With HSE06 on r²SCAN geometries, we obtain for a Ga atom (bonded to 4 O; 2.71 Å from the defect) at interstitial H (charge +1; as a hydroxyl; nearest metals Ga at 2.5 Å, Ga at 2.6 Å, Ga at 2.7 Å, In at 2.8 Å and Zn at 2.8 Å) in melt-quenched amorphous InGaZnO<sub>4</sub> (quench rate 270 K/ps) (remark: such values missed their lab check; a learned potential made the glass) a quadrupole coupling C_Q of ⁷¹Ga of 20.6 MHz.